DFT results

At the MVS level, Bi6La3SbAs2 (C2/m, monoclinic) (ε_biax = +1% in the (010) plane) shows an electronic DOS in a window of about ±0.4 eV centered on the Fermi energy of 0.556 states/eV per atom.
At the HSE06 level, Fr2MnI4Cl2 (I4/mmm) shows a net spin moment of 0.33 μB/atom.
According to vdW-DF-cx, ZrYO2 (P4/mmm, tetragonal) has a ΔHf of -2.82 eV atom⁻¹.
At the r2SCAN level, CuYSSe (P3m1, trigonal) shows a computed minimum direct energy gap of 2.053 eV.
At the PET-OMat-S (machine-learned potential) level, GaHg2Y3 (P4/mmm, tetragonal) shows a V/N of 24.9 Å^3/atom.
At the r2SCAN level, ordered Sn0.4Si0.1Ge0.5 (Imm2, orthorhombic) shows an average nearest-neighbor distance around Ge (CN = 4) of 2.581 Å.
At the PET-OMat-S (machine-learned potential) level, CaAu3Si (I4mm) shows an elastic constant C44 of 14.45 GPa, a Poisson's ratio νH in the Hill approximation of 0.432, a longitudinal acoustic velocity (polycrystalline average) of 3.056 km/s, a transverse wave speed cT in a polycrystalline solid of 1.059 km/s and a Debye temperature from elastic wave velocities of 130.4 K.
At the rVV10 level, ordered MoS1.75Se0.25 (Cm, monoclinic) shows a ΔHf of -0.92 eV atom⁻¹.
At the PET-OMAD-S (machine-learned potential) level, RhSrKH6 (F-43m, cubic) shows a ΔHf of -0.53 eV atom⁻¹.
At the LAK level, GaYH6 (R-3m, rhombohedral) (ε_biax = -1% in the (0001) plane) shows an electronic DOS in a window of about ±0.2 eV centered on the Fermi energy of 0.056 states/eV per atom.
According to PBEsol+DMFT, Ga2Ru (Fddd, orthorhombic) (ε_biax = +1.5% in the (001) plane) has a largest lasting magnetic moment of any d shell in the paramagnetic regime of 0.041 μB and a largest unscreened (instantaneous) d-shell local moment of 1.468 μB.
At the PET-MAD-S 1.6 (machine-learned potential) level, In2HgSrGe (I4mm, tetragonal) shows a V/N of 26.2 Å^3/atom.